Crystal, Space group, System, Method, Remark, Result, experiment
Mg2TeS, I-42d, -, DFT-r2SCAN, -, temperature derivative of the energy gap at room temperature -1.16 meV/K; zero-point renormalisation (ZPR) of Eg -230 meV; vibrational correction to the energy gap at room temperature including zero-point motion -464 meV; band gap shift ΔEg at room temperature relative to 0 K -234 meV; average high-frequency dielectric constant ε∞ 4.50, -
Cs2SiF6, Fm-3m, electrons, r2SCAN + SOC, -, Seebeck coefficient at room temperature and a carrier concentration of 1e+18 cm⁻³ -410 μV K⁻¹; Seebeck coefficient at room temperature and a carrier concentration of 1e+19 cm⁻³ -219 μV K⁻¹; Seebeck coefficient at room temperature and a carrier concentration of 1e+20 cm⁻³ -72 μV K⁻¹, -
SnO (tin monoxide), Pca21, -, r2SCAN and r2SCAN+rVV10, -, static k value 11.6, "SnO (tP4, P4/nmm): static permittivity = 9.72"
YNb3S6, P63/mcm, -, DFT-r2SCAN, -, computed minimum direct band gap 0.95 eV, -
NiGeSe3, C2/m, for T = 600 K, r2SCAN+rVV10, -, median speed of the phonons responsible for heat conduction along the easiest heat-flow direction 2.5 km s⁻¹; median relaxation time of heat-carrying phonons along the highest-κ direction 5.2 ps, -
BaZnTiSe4, P4/nbm, electrons, r2SCAN + SOC, -, Seebeck coefficient at 600 K and a carrier concentration of 1e+18 cm⁻³ -715 μV K⁻¹; Seebeck coefficient at 600 K and a carrier concentration of 1e+19 cm⁻³ -517 μV K⁻¹; Seebeck coefficient at 600 K and a carrier concentration of 1e+20 cm⁻³ -326 μV K⁻¹; Seebeck coefficient at 600 K and a carrier concentration of 1e+21 cm⁻³ -161 μV K⁻¹, -
BaSrAg2Se2F2, P4mm, -, DFT-r2SCAN, -, static k value 14.6, -
Nb3Te4, P63/m, -, DFT-r2SCAN, -, λ 0.75; proportion of the total e-ph coupling strength λ carried by the three lowest-lying branches 38 %; superconducting Tc 3.9 K; superconducting critical temperature Tc (anisotropic calculation) 5.0 K; superconducting transition temperature from the McMillan formula 4.3 K; Allen–Dynes Tc 4.5 K, superconducting temperature = 1.8 K (Nb3Te4 type)
InVO4 (indium vanadate), I41/amd, holes, HSE06 + SOC, -, Seebeck coefficient at 900 K and a carrier concentration of 1e+18 cm⁻³ 822 μV K⁻¹; Seebeck coefficient at 900 K and a carrier concentration of 1e+19 cm⁻³ 624 μV K⁻¹; Seebeck coefficient at 900 K and a carrier concentration of 1e+20 cm⁻³ 426 μV K⁻¹; Seebeck coefficient at 900 K and a carrier concentration of 1e+21 cm⁻³ 236 μV K⁻¹, -
W2N (ditungsten nitride), P63/mmc, -, DFT-r2SCAN, -, combined compliance S11 + S12 (0 K) 1.33 1/TPa; elastic compliance S13 at 0 K -0.39 1/TPa; elastic compliance S33 at 0 K 1.62 1/TPa, -
BaSrAuBi, F-43m, -, r2SCAN+rVV10, without LO-TO splitting, highest-frequency Γ mode without LO–TO splitting 103 1/cm, -
langasite-type BTGS, -, -, DFT-r2SCAN, -, elastic constant C11 153 GPa; elastic constant C12 65.3 GPa; elastic constant C13 76.2 GPa; elastic constant C33 174 GPa; elastic constant C44 58.5 GPa; elastic constant C14 -4.4 GPa, -
TiCoAs, Pnma, holes, r2SCAN + SOC, "The undoped crystal's own electrons and holes change the coefficient by 10 μV/K or more up to 10²¹ per cm³ at 300 K, up to 10²¹ at 600 K and up to 10²¹ at 900 K, and the second set's often at heavier doping and lower temperature too. Those values, of which some even have their sign reversed, hang on the overlap, and on giving electrons and holes the same relaxation time. r2SCAN can close a real gap. HSE06 gives these bands no gap", peak τ-scaled power factor σS²/τ at room temperature 6.7 ×10¹⁰ W/(m K² s); peak τ-scaled power factor σS²/τ at 600 K 3.8 ×10¹⁰ W/(m K² s); peak τ-scaled power factor σS²/τ at 900 K 1.8 ×10¹⁰ W/(m K² s), -
cubic barium disilicide, -, electrons, HSE06 + SOC, -, Seebeck coefficient at 600 K and a carrier concentration of 1e+18 cm⁻³ 168 μV K⁻¹; Seebeck coefficient at 600 K and a carrier concentration of 1e+19 cm⁻³ -196 μV K⁻¹; Seebeck coefficient at 600 K and a carrier concentration of 1e+20 cm⁻³ -290 μV K⁻¹; Seebeck coefficient at 600 K and a carrier concentration of 1e+21 cm⁻³ -124 μV K⁻¹, -
CrF2 (chromium(II) fluoride), P21/c, -, r2SCAN+U, -, highest phonon frequency ω_max 605 1/cm; frequency of the uppermost LO branch as q → 0 605 1/cm; ⟨ωph⟩ 267 1/cm; θD (from mean phonon frequency) 512 K; width of the widest forbidden frequency range between phonon bands 0 1/cm; E_ZPE 49.7 meV atom⁻¹, -
MgC2S2O6F6 (magnesium triflate), R-3, electrons, r2SCAN + SOC, -, Seebeck coefficient at room temperature and a carrier concentration of 1e+18 cm⁻³ -521 μV K⁻¹; Seebeck coefficient at room temperature and a carrier concentration of 1e+19 cm⁻³ -325 μV K⁻¹; Seebeck coefficient at room temperature and a carrier concentration of 1e+20 cm⁻³ -141 μV K⁻¹; Seebeck coefficient at room temperature and a carrier concentration of 1e+21 cm⁻³ -27 μV K⁻¹, -
In4S3, Pnnm, -, r2SCAN+rVV10 and r2SCAN, -, frequency of the strongest IR mode 156 1/cm; integrated intensity of the strongest infrared absorption band 651 km/mol; IR intensity summed over all modes 3503 km/mol; highest polar longitudinal optical phonon frequency 299 1/cm, -
Ca2BiIrO8, Cmmm, -, r2SCAN + SOC, "The undoped crystal's own electrons and holes change the coefficient by 10 μV/K or more up to 10¹⁹ per cm³ at 600 K and up to 10²⁰ at 900 K, and the second set's often at heavier doping and lower temperature too. Those values hang on the gap, and on giving electrons and holes the same relaxation time. r2SCAN usually makes a gap too narrow. HSE06 gives these bands a gap of 1.25 eV", Seebeck tensor component Scc at room temperature without doping 352 μV K⁻¹; Seebeck tensor component Scc at 600 K without doping 264 μV K⁻¹; Seebeck tensor component Scc at 900 K without doping 216 μV K⁻¹, -
MgNi4O8, R-3m, -, r2SCAN+U, -, closest Ni–O contact distance 1.87 Å; closest Mg–O contact distance 2.03 Å, -
orthorhombic rhodium silicide, -, electrons, r2SCAN + SOC, "The undoped crystal's own electrons and holes change the coefficient by 10 μV/K or more up to 10²¹ per cm³ at 300 K, up to 10²¹ at 600 K and up to 10²¹ at 900 K, and the second set's often at heavier doping and lower temperature too. Those values hang on the overlap, and on giving electrons and holes the same relaxation time. HSE06 gives these bands no gap", Seebeck coefficient at 600 K and a carrier concentration of 1e+18 cm⁻³ -20 μV K⁻¹; Seebeck coefficient at 600 K and a carrier concentration of 1e+19 cm⁻³ -20 μV K⁻¹; Seebeck coefficient at 600 K and a carrier concentration of 1e+20 cm⁻³ -20 μV K⁻¹; Seebeck coefficient at 600 K and a carrier concentration of 1e+21 cm⁻³ -22 μV K⁻¹, -
CaGeO3, I41/a, at 600 K, DFT-r2SCAN, -, median free path ℓ of the phonons that carry heat 22 nm; median group velocity vg of the heat carriers 3.7 km s⁻¹; κ-weighted median phonon relaxation time 5.1 ps, -
Ba3ZnPtO6, R-3c, -, DFT-r2SCAN, -, E_hull 0.0 meV atom⁻¹; atomization energy per atom 4.93 eV per atom; density 7.52 g cm⁻³; formation energy E_f calculated with spin–orbit coupling (SOC) -2.181 eV per atom, -
CuIrSiS4, Imma, holes, HSE06 + SOC, -, peak τ-scaled power factor σS²/τ at room temperature 25 ×10¹⁰ W/(m K² s); peak τ-scaled power factor σS²/τ at 600 K 46 ×10¹⁰ W/(m K² s); peak τ-scaled power factor σS²/τ at 900 K 56 ×10¹⁰ W/(m K² s), -
rhombohedral LaFeO3, R-3c, -, r2SCAN+U and HSE06, has imaginary modes, static k value 44.0, -